Computed values

Formula	Space group	System	Method	Remark	Result
hafnon (HfSiO4)	-	copper replacing silicon, with the pure elements as reservoirs	HSE06	not checked against measurements	ΔE_f(q = -3) with the Fermi energy at the VBM 20.83 eV
ordered Ga0.25Al0.75P	No. 215	platinum interstitial defect, an ordered alloy, in the growth that favours it most, with chemical potentials relative to the elements of -1.29 eV for Pt	r2SCAN with HSE06 band edges	a lower state may be missing; the defect may not keep this charge in a larger cell; an unsure finite-size correction; not checked against measurements	ΔE_f(q = +3) with the Fermi energy at the VBM 2.65 eV
ordered GeSe0.75S0.25	No. 2	vanadium replacing germanium, an ordered alloy, on the 2i site with 1 S + 2 Se neighbours at a mean 2.53 Å, in the growth that favours it most, with chemical potentials relative to the elements of -2.26 eV for V and 0 eV for Ge	r2SCAN+rVV10 with HSE06 band edges	the defect may not keep this charge in a larger cell; not checked against measurements	ΔE_f(q = -1) with the Fermi energy at the VBM 2.95 eV
rutile GeO2	P42/mnm	interstitial Pt, in the growth that favours it most, with chemical potentials relative to the elements of 0 eV for Pt	r2SCAN with HSE06 band edges	a lower state may be missing; not checked against measurements	ΔE_f(q = +2) with the Fermi energy at the VBM 2.88 eV; ΔE_f(q = +1) with the Fermi energy at the VBM 5.80 eV; ΔE_f(q = 0) with the Fermi energy at the VBM 8.73 eV; energy of defect formation with the Fermi level at the gap centre 6.63 eV
ordered In0.25Al0.75P	No. 215	copper replacing aluminum, an ordered alloy, in the growth that favours it most, with chemical potentials relative to the elements of -0.08 eV for Cu and -1.28 eV for Al	r2SCAN with HSE06 band edges	not converged with the cell's size; not checked against measurements	ΔE_f(q = +1) with the Fermi energy at the VBM 1.76 eV
ordered GeSe0.25S0.75	No. 2	chlorine interstitial defect, an ordered alloy, in the growth that favours it most, with chemical potentials relative to the elements of -1.44 eV for Cl	r2SCAN+rVV10 with HSE06 band edges	a lower state may be missing; not converged with the cell's size; not checked against measurements	ΔE_f(q = +3) with the Fermi energy at the VBM 1.69 eV; ΔE_f(q = +2) with the Fermi energy at the VBM 1.91 eV; ΔE_f(q = +1) with the Fermi energy at the VBM 0.98 eV; ΔE_f(q = -1) with the Fermi energy at the VBM 2.33 eV; energy of defect formation with the Fermi level at the gap centre 1.52 eV